When the reaction Ru(tmm)(CO)3 → C7H5O3Ru* + H* (by C-H scission; Ru(tmm)(CO)3 = tricarbonyl(trimethylenemethane)ruthenium) at a full inhibitor layer of 2,2,6,6-tetramethyl-3,5-heptanedione (enol) (bound by Hthd → C11H19O2* + ½ H2; 1.9 per nm²) on clean Ru(0001) (in-plane cell area 1.57 nm²) is calculated with r²SCAN+rVV10 (remark: an unconfirmed saddle; the inhibitors move aside, over an unknown barrier), the length of the reacting C–H bond in the transition-state structure is 1.56 Å, the length of the reacting H–Ru bond in the transition-state structure is 1.62 Å and the length of the reacting C–Ru bond in the transition-state structure is 2.09 Å.